ωB97X-D3(BJ) run on gas-phase insertion pathway from TiI4 + GeH2 to Ti(GeH2I)I3 (remark: a species has a lower, rearranged form) finished: product Ti-I distance for the bond that was broken = 3.95 Å, Mayer bond order of the broken Ti-I bond in the product = 0.08, r(Ti–Ge) for the bond formed in the product = 2.52 Å, Mayer bond order of the product's new titanium–germanium bond = 0.91, r(Ge–I) for the bond formed in the product = 2.50 Å, Mayer bond order of the product's new germanium–iodine bond = 1.02